Calculations on Al at the Co position (Al<sub>Co</sub>) in CoC<sub>4</sub>N<sub>6</sub> (Pnnm) (substitution level 1/4) with GGA-PBEsol yield a substitution energy of -3.1 eV.